Calculated properties

[r2SCAN+rVV10] bare Pt(111), reaction RuCp2 → Ru(C5H5)* + C5H5* (RuCp2 = bis(cyclopentadienyl)ruthenium), 1.07 nm² cell (remark: this method missed its lab check on barriers; a higher saddle may lie on the way; crowded by its periodic images; its electronic state is in doubt; the adsorbed molecule has a nearly broken bond): ΔE‡ (from the adsorbed state) = 0.26 eV
[ωB97M-V//r2SCAN+rVV10] amorphous TiO2 with 4.1 OH/nm², reaction MoO2Cl2 → MoO2Cl* + Cl*, slab cell with a surface area of 1.46 nm² (remark: r2SCAN+rVV10 missed its lab check on barriers; one patch of a glass that a learned potential made): ΔE‡ (from the adsorbed state) = 0.40 eV, ETS − E(separated reactants) = -0.92 eV
[rev-vdW-DF2//r2SCAN+rVV10] dimerized Si(100)-(2×1) surface saturated with one H atom per dimer atom, reaction Si-H* + MoCl5 → Si-Cl* + MoHCl4, slab cell with a surface area of 1.18 nm² (remark: r2SCAN+rVV10 missed its lab check on barriers): ΔE‡ (from the adsorbed state) = 0.65 eV, ETS − E(separated reactants) = -0.06 eV
[r2SCAN+rVV10] hydroxylated α-Al2O3(0001) with 15.3 bridging OH/nm², reaction O-H* + (O)2MoF4* → (O)3MoF3* + HF (later ligand exchange; following O-H* + MoF6 → O-MoF5* + HF and then O-H* + O-MoF5* → (O)2MoF4* + HF; the grafted Mo is bonded to two O and one OH of the surface), lateral cell area of 1.37 nm² (remark: this method missed its lab check on barriers): forward reaction barrier, Ea,fwd = 0.80 eV, reverse activation barrier measured from the adsorbed final state = 0.45 eV, maximum uphill energy along the full pathway through desorption, from any state to any later one = 1.06 eV
[optB88-vdW//r2SCAN+rVV10] bare Cu(111), reaction EtI → C2H4I* + H* (by C-H scission; EtI = iodoethane), 0.88 nm² cell (remark: r2SCAN+rVV10 missed its lab check on barriers; a lower path may exist): ΔE‡ (from the adsorbed state) = 1.63 eV, ETS − E(separated reactants) = 0.93 eV
[HSE06-D3(BJ)//r2SCAN+rVV10] amorphous HfO2 with 6.7 OH/nm², reaction [C6H5N]H* + Hf(NEtMe)4 → [C6H5N]Hf(NEtMe)3* + HNEtMe (Hf(NEtMe)4 = tetrakis(ethylmethylamido)hafnium) at a full inhibitor layer of aniline (bound by aniline + OH* → C6H6N* + H2O; 4.2 per nm²), less one molecule per cell,, slab cell with a surface area of 1.19 nm² (remark: not checked against measurements; crowded by its periodic images; one patch of a glass that a learned potential made): ΔE‡ (from the adsorbed state) = 1.16 eV
[optB88-vdW//r2SCAN+rVV10] Cu2O(100) with a bridging OH density of 5.6 nm⁻², as a model of the native oxide on Cu, reaction O-H* + Ru(tmm)(CO)3 → O-Ru(CO)3(tmm·H)* (Ru(tmm)(CO)3 = tricarbonyl(trimethylenemethane)ruthenium), slab cell with a surface area of 1.43 nm² (remark: r2SCAN+rVV10 missed its lab check on barriers): ΔE‡ (from the adsorbed state) = 0.91 eV, ETS − E(separated reactants) = 0.17 eV
[HSE06-D3(BJ)//r2SCAN+rVV10] Si0.5Ge0.5(100)-(2×1), with one F on each dimer atom, etch step (*Ge)2GeF2 + HF(g) → (*Ge)GeF3 + *GeH (HF breaking the Ge-Ge back bond; once the site has reacted with 1 F2), 1.22 nm² cell (remark: r2SCAN+rVV10 missed its lab check on barriers; one random arrangement of the alloy): ΔE‡ relative to the adsorbed state = 1.98 eV, transition-state energy vs. reactants at infinite separation = 1.54 eV, activation barrier in the reverse direction = 1.42 eV
[rev-vdW-DF2 on r2SCAN+rVV10 geometries] a-Si:H (10% H, H12Si108 cell), reaction Si-Si + HF → Si-F + H-Si of one molecule with one Si-Si bond, at one 2.43 Å bond picked for a low product, with the attacked Si bonded to 4 Si, and the leaving Si to 4 Si at angles of 62°, 91° and 119° to the bond (remark: barely checked against measurements; a learned potential made the glass; other bonds change too; probably about 0.2 eV too low, to judge by coupled cluster on molecules; the highest of 2 saddles): activation energy relative to the molecule's lowest-energy state next to the bond = 0.19 eV
[rev-vdW-DF2//r2SCAN+rVV10] α-quartz SiO2(0001) with 9.7 F per nm², etch step (*O)SiF3 + COF2(g) → *OCOF + SiF4(g) (COF2 breaking the last Si-O back bond; once the site has reacted with 1 HF), 1.44 nm² cell (remark: r2SCAN+rVV10 missed its lab check on barriers): intrinsic activation barrier (referenced to the adsorbed reactants) = 2.60 eV, relative TS energy (separated reactants = 0) = 2.39 eV, E(TS) − E(adsorbed products) = 2.87 eV, largest forward energy span between any two states of the reaction profile, including desorption = 2.60 eV
[rev-vdW-DF2//r2SCAN+rVV10] clean Rh(111), reaction MoCl5 → MoCl4* + Cl*, slab cell with a surface area of 0.99 nm² (remark: r2SCAN+rVV10 missed its lab check on barriers; its electronic state is in doubt; r2SCAN+rVV10's magnetism here may be an artefact): ΔE‡ (from the adsorbed state) = 0.15 eV, ETS − E(separated reactants) = -4.17 eV
[rev-vdW-DF2//r2SCAN+rVV10] otherwise H-covered 4H-SiC(11-20), reaction H(g) + Cl* → HCl(g) (abstraction by a radical) at a surface Si atom, H bonded to a neighbouring C, A = 1.07 nm² per cell (remark: r2SCAN+rVV10 missed its lab check on barriers): transition-state energy relative to the adsorbed state = 0.31 eV, saddle-point energy relative to the separated reactants = 0.23 eV, reverse activation barrier measured from the adsorbed final state = 0.31 eV, maximum uphill energy along the full pathway through desorption, from any state to any later one = 0.31 eV
[HSE06-D3(BJ)//r2SCAN+rVV10] Ge(100)-(2×1), with one H on each dimer atom, etch step (*Ge)2(*GeH)GeH + H2O(g) → (*Ge)2GeH(OH) + *GeH2 (H2O breaking the Ge-Ge dimer bond), 1.28 nm² cell (remark: r2SCAN+rVV10 missed its lab check on barriers): intrinsic activation barrier (referenced to the adsorbed reactants) = 1.35 eV, relative TS energy (separated reactants = 0) = 1.17 eV, backward activation energy Ea,b = 1.04 eV, effective activation energy Ea,eff (greatest rise from any state to any later state) = 1.35 eV
[ωB97M-V//r2SCAN+rVV10] hydroxylated m-ZrO2(-111), bridging OH coverage 4.5 nm⁻², reaction Ru(tmm)(CO)3 → RuC7H6O3* (in which its C bonds to the surface's O; Ru(tmm)(CO)3 = tricarbonyl(trimethylenemethane)ruthenium), slab cell with a surface area of 1.33 nm² (remark: r2SCAN+rVV10 missed its lab check on barriers): ΔE‡ (from the adsorbed state) = 0.97 eV, ETS − E(separated reactants) = 0.15 eV
[r2SCAN on r2SCAN+rVV10 geometries] Si32P4O74 supercell representing PSG with Si/P = 8, reaction P-O + NH3 → P-NH2 + H-O of one molecule with one P-O bond, arithmetic mean across 3 typical bonds (remark: barely checked against measurements; the glass is a bond-switching model; probably about 0.2 eV too low, to judge by coupled cluster on molecules; at some sites a higher saddle may lie on the way; at some sites the H passes by way of another atom; at some sites it includes the molecule's move from another atom, where it may react more easily): activation energy relative to the molecule's lowest-energy state next to the bond = 1.96 eV
[r2SCAN+rVV10] bare W(110), reaction triazole → C2H3N3* (with its ring open; triazole = 1,2,4-triazole), 1.13 nm² cell (remark: this method missed its lab check on barriers): ΔE‡ (from the adsorbed state) = 0.34 eV, ETS − E(separated reactants) = -2.23 eV
[RPBE//r2SCAN+rVV10] amorphous InGaZnO4 with 6.9 OH/nm², reaction O-ZnEt* + H2O → O-Zn(OH)* + C2H6 (co-reactant's ligand exchange; following O-H* + ZnEt2 → O-ZnEt* + C2H6; the grafted Zn is bonded to two O of the surface), lateral cell area of 1.16 nm² (remark: r2SCAN+rVV10 missed its lab check on barriers; one patch of a glass that a learned potential made; the barrier may be largely the molecule's release from another site): transition-state energy relative to the adsorbed state = 1.86 eV, saddle-point energy relative to the separated reactants = 1.65 eV, reverse activation barrier measured from the adsorbed final state = 1.20 eV
[RPBE//r2SCAN+rVV10] bare Ru(0001), reaction HfCpCl3 → C5H4Cl3Hf* + H* (by C-H scission; HfCpCl3 = trichloro(cyclopentadienyl)hafnium), 1.01 nm² cell (remark: r2SCAN+rVV10 missed its lab check on barriers; the adsorbed molecule has a nearly broken bond): ΔE‡ (from the adsorbed state) = 1.15 eV
[rev-vdW-DF2//r2SCAN+rVV10] Mo(110), with half a layer of O in threefold hollows (2×1), reaction Ru(dmbd)(CO)3 → C9H9O3Ru* + H* (by C-H scission, on the surface's metal atoms; Ru(dmbd)(CO)3 = tricarbonyl(2,3-dimethylbutadiene)ruthenium), 1.12 nm² cell (remark: r2SCAN+rVV10 missed its lab check on barriers; includes a rearrangement of the surface): ΔE‡ (from the adsorbed state) = 1.86 eV
[r2SCAN+rVV10] H/In0.25Ga0.75N(0001), with the reaction site excluded from the H coverage, reaction Mg(C5H5)2(g) + NH2* → NH(MgC5H5)* + C5H6(g) (exchange with a surface group; the two bonds swap partners) at a surface Ga atom, H adatoms at 0.75 per surface atom, one of them on an adjacent Ga, 1.11 nm² cell (remark: not checked against measurements; a barrierless path may exist; a higher saddle may lie on the way; one random arrangement of the alloy; the saddle covers only a later part of the step): activation barrier from an intermediate = 1.37 eV, saddle-point energy relative to the separated reactants = -0.43 eV, barrier for the back reaction out of an intermediate = 1.13 eV, maximum uphill energy along the full pathway through desorption, from any state to any later one = 1.90 eV
[ωB97M-V//r2SCAN+rVV10] AlN(10-10), with one NH2 on each top Al and one H on each top N, reaction N-H* + AlMe2Cl → N-AlMeCl* + CH4 (first ligand exchange), 0.93 nm² cell (remark: r2SCAN+rVV10 missed its lab check on barriers): transition-state energy relative to the adsorbed state = 1.44 eV, saddle-point energy relative to the separated reactants = -0.37 eV, reverse activation barrier measured from the adsorbed final state = 2.37 eV
[r2SCAN on r2SCAN+rVV10 geometries] a-GeSe2, reaction Se-Se + HF → Se-F + H-Se of one molecule with one Se-Se bond, for the bond with the lowest-lying transition state identified (remark: barely checked against measurements; a learned potential made the glass; probably about 0.2 eV too low, to judge by coupled cluster on molecules): activation energy relative to the molecule's lowest-energy state next to the bond = 1.42 eV
[RPBE//r2SCAN+rVV10] clean Ir(111), reaction Cl* + H* → HCl (ligand's removal by adsorbed hydrogen; following HCl → Cl* + H*), lateral cell area of 1.02 nm² (remark: not checked against measurements): forward reaction barrier, Ea,fwd = 0.90 eV, reverse activation barrier measured from the adsorbed final state = 0.07 eV, maximum uphill energy along the full pathway through desorption, from any state to any later one = 0.90 eV
[ωB97M-V//r2SCAN+rVV10] clean mixed-dimer InP(001)-(2×4) surface, reaction GaCl3(g) → GaCl2* + Cl* (dissociative adsorption; GaCl2 goes to the P atom and Cl to the In atom) at the two atoms of one dimer (bare In and bare P), lateral cell area of 2.77 nm² (remark: r2SCAN+rVV10 missed its lab check on barriers; the saddle may be that of another motion): transition-state energy relative to the adsorbed state = 0.40 eV, saddle-point energy relative to the separated reactants = -1.72 eV, ΔE‡_rev = 0.01 eV, ΔE‡_overall, largest rise from any state to a subsequent one = 0.40 eV